Computed values

ωB97M-V/SMD//B3LYP-D4 gives the cleavage of the Si–N bond in the silicon nitride model cluster Si(NH2)F2-NHSiH3 by aqueous OH⁻ in the presence of N(CH3)4⁺ (associative mechanism, 3 additional explicit waters, preformed etchant complex at 1 mol/L) (remark: this method missed its lab check; the vibrations don't confirm a saddle) an electronic energy of the first transition state relative to the separated reactants (Si-O forms and H transfer) of -35.7 kJ/mol.

ωB97M-V/SMD//B3LYP-D4 predicts that Si–Si bond cleavage in the silicon cluster model SiH3-SiH3 by HF2⁻ in aqueous solution (associative path, 1 extra explicit water, 1 M etchant) (remark: this method missed its lab check; the vibrations don't confirm a saddle; with so few waters the separated reactants lie too high, so the etchant seems too reactive) has an electronic energy of the first transition state relative to the separated reactants (Si-F forms) of 8.0 kJ/mol.

ωB97M-V/SMD//B3LYP-D4 predicts that Ge-Ge bond oxidation by aqueous peracetic acid (Ge cluster model Ge(OH)F2-GeH3) (stepwise oxidative pathway, 1 M etchant, 3 added explicit waters) (remark: this method missed its lab check; no saddle was found, so a constrained structure stands in for it) has an electronic energy of the first transition state relative to the separated reactants (Ge-O forms and Ge-Ge breaks) of -15.0 kJ/mol.

ωB97M-V/SMD//B3LYP-D4 predicts that Si–N bond cleavage by aqueous OH⁻ in the silicon nitride cluster model SiF3-N(SiH3)2 (4 extra explicit H2O, [etchant] = 1 M, associative pathway) (remark: this method missed its lab check; no saddle was found, so a constrained structure stands in for it) has an electronic energy of the first transition state relative to the separated reactants (Si-O forms) of -26.8 kJ/mol.

ωB97M-V/SMD//B3LYP-D4 gives the aqueous cleavage of the Ge-S bond of Ge(OH)3-SGeH3 (a cluster model of sulfur-passivated germanium) by HF (3 further explicit waters, etchant at 1 mol/L, associative path) (remark: this method missed its lab check) an electronic energy of the first transition state relative to the separated reactants (Ge-F forms and H transfer) of -11.3 kJ/mol, an electronic energy of the first intermediate relative to the separated reactants (adduct) of -40.8 kJ/mol, an electronic energy of the second transition state relative to the separated reactants (H transfer) of 13.4 kJ/mol and an electronic energy of the second intermediate relative to the separated reactants (adduct) of 3.8 kJ/mol.

ωB97M-V/SMD//B3LYP-D4 predicts that Si(SiH3)3-Cl + OH⁻ (Si-Cl cleavage in water, cluster model of halogen-etched Si) (4 extra explicit H2O, [etchant] = 1 M, associative pathway) (remark: this method missed its lab check; no saddle was found, so a constrained structure stands in for it) has an electronic energy of the first transition state relative to the separated reactants (Si-O forms) of -22.7 kJ/mol.

ωB97M-V/SMD//B3LYP-D4 gives the cleavage of the Si–Si bond in the Si cluster model Si(SiH3)F2-SiH3 by aqueous F⁻ (no further explicit solvent waters, etchant at 1 M, associative pathway) (remark: this method missed its lab check; no saddle was found, so a constrained structure stands in for it; with so few waters the separated reactants lie too high, so the etchant seems too reactive) an electronic energy of the first transition state relative to the separated reactants (Si-F forms) of -6.9 kJ/mol and an electronic energy of the second transition state relative to the separated reactants (Si-Si breaks) of -46.8 kJ/mol.

ωB97M-V/SMD//B3LYP-D4 gives SiF3–OSiH3 + H2O (aqueous Si–O cleavage, SiO2 cluster model) (microsolvated by 6 additional waters, in pure water, associative channel) (remark: this method missed its lab check; no saddle was found, so a constrained structure stands in for it) an electronic energy of the first transition state relative to the separated reactants (Si-O forms) of -25.4 kJ/mol and an electronic energy of the third transition state relative to the separated reactants (Si-O breaks and 2 H transfers) of -24.2 kJ/mol.

ωB97M-V/SMD//B3LYP-D4 predicts that the aqueous cleavage of the Si-Si bond of SiF3-Si(GeH3)3 (a cluster model of SiGe) by OH⁻ (3 further explicit waters, etchant at 1 mol/L, associative path) (remark: this method missed its lab check) has an electronic energy of the first transition state relative to the separated reactants (Si-O forms and 2 H transfers) of -21.1 kJ/mol, an electronic energy of the first intermediate relative to the separated reactants (adduct) of -150.0 kJ/mol, an electronic energy of the second transition state relative to the separated reactants (Si-O forms) of -117.9 kJ/mol, an electronic energy of the second intermediate relative to the separated reactants (adduct) of -125.8 kJ/mol, an electronic energy of the third transition state relative to the separated reactants (Si-Si breaks) of -100.6 kJ/mol and an electronic energy of the third intermediate relative to the separated reactants (with the bond broken and a new group on the center) of -124.7 kJ/mol.

ωB97M-V/SMD//B3LYP-D4 predicts that Si–C bond breaking by HF2⁻ ions in aqueous solution for SiF3–CH2OH, a cluster model of an unexposed or plasma-treated low-k dielectric film (3 extra explicit H2O, [etchant] = 1 M, associative pathway) (remark: this method missed its lab check; no saddle was found, so a constrained structure stands in for it) has an electronic energy of the first transition state relative to the separated reactants (Si-F forms) of -29.5 kJ/mol.

ωB97M-V/SMD//B3LYP-D4 predicts that Si–C bond cleavage by aqueous F⁻ in the low-k organosilicate cluster model SiF3-CH3 (6 extra explicit H2O, [etchant] = 1 M, associative pathway) (remark: this method missed its lab check; no saddle was found, so a constrained structure stands in for it) has an electronic energy of the first transition state relative to the separated reactants (Si-F forms) of -13.1 kJ/mol.